Computed values

crystal, system, theory, remark, length of the breaking Ir-C bond in the transition state [Å], modulus of the imaginary harmonic frequency of the transition structure on a rigid slab [cm⁻¹], q_Bader(ads) at the TS [e], ZPE difference between transition state and initial state [eV]
the reaction Ir(C2H4)2(Cp)* → Ir(C2H4)2* + (Cp)* on Ir(211) precovered with 7.7 CO per nm², 1.82 nm² cell, rev-vdW-DF2, "the barrier may be too high, as the path starts above the reactants' lowest state; DFT didn't follow the whole path", 2.20, 69, 0.09, -0.06